Compound, Symmetry, Case, Method, Remark, Result
rhombohedral Pt3SSe5, #146, (0001) plane strained biaxially by +3%, GGA-PBE, doubtful, DOS near EF (about ±0.2 eV) 0.207 states/eV per atom
orthorhombic HfTaNbN3, #44, -, r²SCAN, -, DOS near EF (about ±0.2 eV) 0.307 states/eV per atom
tetragonal IrCo2NiGe4, #123, -, GGA-PBEsol, -, DOS near EF (about ±0.2 eV) 0.713 states/eV per atom
L11 NiCu, R-3m, -, vdW-DF-cx, doubtful, DOS near EF (about ±0.2 eV) 0.846 states/eV per atom
cubic VNiSi, #216, -, r²SCAN, -, DOS near EF (about ±0.2 eV) 1.101 states/eV per atom; mean Fermi velocity ⟨vF⟩ 1.537 10⁵ m/s; spin polarization around the Fermi energy 95.30 %; largest atomic spin magnetic moment 0.943 μ_B
Ta5NbN3, Cm, +2% biaxial strain in the (001) plane, LDA, -, DOS near EF (about ±0.2 eV) 0.366 states/eV per atom; strain-induced change in total energy 15.02 meV per atom; mean in-plane normal stress in the tension-positive convention 9.308 GPa
rhombohedral HfZrC2, #166, (0001) plane strained biaxially by +2%, r²SCAN, -, DOS near EF (about ±0.2 eV) 0.130 states/eV per atom; strain-induced change in total energy 16.33 meV per atom; mean in-plane normal stress in the tension-positive convention 9.901 GPa
Pr2CN2O2, P-3m1, -, GGA-PBE, -, DOS near EF (about ±0.2 eV) 1.253 states/eV per atom; spin polarization around the Fermi energy 100 %; largest atomic spin magnetic moment 2.120 μ_B